DFT results

According to HSE06-D3(BJ)//r2SCAN+rVV10, the reaction OH* + BuSH → SBu* + H2O (BuSH = butanethiol) on hydroxylated wurtzite ZnO(0001), with 5.6 bridging OH per nm² (1.08 nm² cell) (remark: not checked against measurements; the polar slab has an unscreened field) has an E(adsorbed products) − E(separated reactants) of -2.19 eV, an overall energy change of reaction from isolated reactants to isolated products of -0.95 eV, a reaction energy from the separated reactants to the separated products, with the surface annealed of -1.18 eV and an E_des of the gaseous product of 1.24 eV.
At the LDA level, the AbA BaB configuration of single-layer WSSe atop single-layer MoSe2 with the S face of the S-W-Se sandwich in contact (stacking notation starts at the bottom, capitals mark anions, common in-plane lattice imposed on the layers) (remark: not checked against measurements) shows a theoretical E_gap of 1.06 eV.
According to rev-vdW-DF2 on r2SCAN+rVV10 geometries, the reaction Y-O + H2O → Y-OH + H-O of one molecule with one Y-O bond in Y2Si2O7 with an amorphous structure (site-averaged over 3 representative bonds) (remark: barely checked against measurements; a learned potential made the glass; probably about 0.2 eV too low, to judge by coupled cluster on molecules; the search is unsure in glasses with a metal; many such bonds gave no path; at some sites the attacked bond doesn't fully break; at some sites the H passes by way of another atom) has a saddle-point energy (isolated molecule + pristine glass taken as zero) of 0.85 eV.
According to HSE06 (partly with r2SCAN force constants) + T-matrix and Boltzmann transport, a N(O) center in β-Ga2O3 (C2/m, No. 12) (threefold (two tetrahedral Ga neighbors) O site, neutral, 1 unpaired electron, 1e20 defects/cm³, 300 K, relaxation-time approximation) (remark: the same calculation in r2SCAN missed its lab check; leaves out scattering by the defect's spin or reorientation) has a ν at 50% cumulative κL of 2.3 THz and a phonon mean free path (MFP) at which cumulative κ reaches 50% of the total of 76 nm.
According to HSE06 on r2SCAN geometries, an O atom (bonded to 1 In and 2 Ga at 1.83 to 2.27 Å) in amorphous oxide with a metal composition of In:Ga:Zn = 2:1:1 (sample 5, generated by quenching, no defect introduced) (remark: such values missed their lab check; a learned potential made the glass) has an oxygen-17 quadrupolar coupling C_Q of 4.33 MHz.
At the optB88-vdW//r2SCAN+rVV10 level, the reaction Mo(MeCp)(CO)2(NO) → C8H6MoNO3* + H* (by C-H scission; Mo(MeCp)(CO)2(NO) = dicarbonyl(methylcyclopentadienyl)(nitrosyl)molybdenum) on clean Co(0001) (0.84 nm² supercell) (remark: not checked against measurements; other bonds change too) shows an E(adsorbed products) − E(separated reactants) of -2.10 eV.
According to ωB97M-V//ωB97X-D3(BJ), gaseous InMe(OEt)⁺ (cation of: ethoxo(methyl)indium) has a ground-state spin multiplicity (2S + 1) of 1.
According to r2SCAN+rVV10, the reaction O-H* + Cu(acac)2 → O-Cu(acac)* + Hacac (first ligand exchange) on SiO2(101) surface (α-cristobalite) bearing 4.9 OH/nm² as single silanols (1.63 nm² surface cell) has a product-state bond length of the newly formed Cu–O bond of 1.79 angstrom.
At the r2SCAN+rVV10//rev-vdW-DF2 level, SiCl3N(C(CH3)(NCH(CH3)2))(CH(CH3)2)* decomposition to SiCl3* and iPr-amd* on CoSi(100) with Co/Si termination (iPr-amd: N,N'-diisopropylacetamidinate) (remark: the same calculation in rev-vdW-DF2 missed its lab check; only an estimate, as no saddle converged; the slab's lower magnetic state isn't used; further bonds break past the saddle) shows an apparent activation barrier, referenced to the gas-phase reactant of -0.33 eV.
At the HSE06 on r2SCAN geometries level, an O atom (bonded to 2 In, 1 Ga and 1 Zn; to 1 In, 1 Ga and 1 Zn without the defect; 3.64 Å from the defect) at an O vacancy holding one H (charge -1; as H on metal; the missing O was bonded to 1 In, 1 Ga and 2 Zn; nearest metals Ga at 1.7 Å, Zn at 2.0 Å, Zn at 2.4 Å, In at 3.1 Å and Ga at 3.2 Å) in glassy InGaZnO4 (remark: such values missed their lab check; a learned potential made the glass; it may ionize in a larger cell; metals trap two of the electrons, and in HSE06 such forms are almost never as stable as charge +1) shows an oxygen-17 quadrupolar coupling C_Q of 3.01 MHz.
At the RPBE//rev-vdW-DF2 level, adsorbed CH3CH2CH2CH2 on Al-terminated Al3Ti(110) (remark: the same calculation in rev-vdW-DF2 missed its lab check) shows an E_f (vs. CH4(g), H2(g)) of 3.37 eV.
At the PBEsol ΔSCF on r2SCAN+rVV10 geometries level, an O atom (in O2S; bonded to S) of reacted SO2 (inserted into a surface Si-Si bond) on Cl-covered Si(100)-p(2×1) with all dimers doubly occupied (one Cl per dimer Si) (coverage = 0.85/nm2) (remark: not checked against measurements; other products may be lower) shows an O 1s core-level shift with respect to S-bound O in gaseous SO2 of -3.55 eV.